First-principles data

Calculations on the Σ5 (310)[001] symmetric tilt coincidence-site-lattice boundary in CsCl-type NiAl with Co occupying the Ni site (one solute atom per 0.78 nm²) with r2SCAN meta-GGA (remark: not checked against measurements) yield a segregation energy from a substitutional site in bulk NiAl (negative if bound) (most stable site) of -0.02 eV. With r2SCAN meta-GGA, we obtain for Ni-site Ti at the coincidence interface of NiAl(110) on O-terminated α-quartz SiO2(0001) (one solute atom per 1.74 nm², matched at 15:8 surface cells, rotated by 30°, SiO2 strained by 2.9% and 0.8%) (remark: not checked against measurements; an idealized interface, with no sites tried inside the SiO2; the partner has distorted) a segregation energy from a substitutional site in bulk NiAl (negative if bound) (most stable site) of -2.99 eV.